DFT results

monoclinic Zn$_{3}$SeS$_{2}$ in Cc, no. 9, Ni dopant on a Zn site, 4a (0.02, 0.41, 0.01)
functional: r2SCAN with HSE06 band edges
spectral width of the emission at T = 300 K (h⁺ capture, initial q = -1): 0.27 eV

K4GeSe4 in P-43n, As on Se's site, site 24i at 0.1 0.35 0.61
functional: r2SCAN+rVV10 with HSE06 band edges
spectral width of the emission at T = 300 K (h⁺ capture, initial q = -1): 0.38 eV

monoclinic Al$_{3}$InN$_{4}$ in Cm, no. 8, missing In atom
functional: r2SCAN with HSE06 band edges
free-to-bound emission linewidth at 300 K (electron capture in charge state 0): 0.45 eV

monoclinic GaLiSi$_{2}$O$_{6}$ in C2/c, no. 15, Ga on the Li site
functional: r2SCAN with HSE06 band edges
remark: further charges may be stable; The perfect crystal gains by a distortion that a defect or a carrier set off in another calculation, so it is probably unstable at 0 K, and these numbers are for the undistorted form
spectral width of the emission at T = 300 K (h⁺ capture, initial q = +1): 0.80 eV

kyawthuite (BiSbO$_{4}$) in C2/c, no. 15, Pb dopant on a Bi site
functional: r2SCAN with HSE06 band edges
free-to-bound emission linewidth at 300 K (electron capture in charge state 0): 0.50 eV

cubic pyrochlore Y$_{2}$Ge$_{2}$O$_{7}$, Ge on the Y site
functional: r2SCAN with HSE06 band edges
spectral width of the emission at T = 300 K (h⁺ capture, initial q = -1): 0.74 eV

CrVO4-type VInO$_{4}$, Cl dopant on an O site, 8f site at (0, 0.25, 0.05)
functional: r2SCAN with HSE06 band edges
remark: further charges may be stable
spectral width of the emission at T = 300 K (h⁺ capture, initial q = 0): 0.65 eV

monoclinic GeSb$_{4}$S$_{7}$ in P2$_{1}$/m, no. 11, missing S atom, on the 2e position, fractional coordinates 0.54, 0.25, 0.32
functional: r2SCAN+rVV10 with HSE06 band edges
remark: further charges may be stable
spectral width of the emission at T = 300 K (h⁺ capture, initial q = -2): 0.30 eV

tetragonal Al$_{2}$BiS$_{4}$ in P4/nnc, no. 126, F dopant on a S site
functional: r2SCAN with HSE06 band edges
spectral width of the emission at T = 300 K (h⁺ capture, initial q = 0): 0.53 eV

α-YSF, Mg dopant on an Y site
functional: r2SCAN with HSE06 band edges
remark: further charges may be stable
free-to-bound emission linewidth at 300 K (electron capture in charge state 0): 0.47 eV

rhombohedral Ti$_{3}$Y$_{4}$GeO$_{14}$ in R$\bar{3}$m, no. 166, Nb dopant on a Ti site
functional: r2SCAN with HSE06 band edges
spectral width of the emission at T = 300 K (h⁺ capture, initial q = 0): 0.63 eV

rhombohedral MoY$_{6}$O$_{12}$ in R$\bar{3}$, no. 148, Y self-interstitial
functional: DD-RSH-CAM
remark: further charges may be stable
spectral width of the emission at T = 300 K (h⁺ capture, initial q = +2): 0.72 eV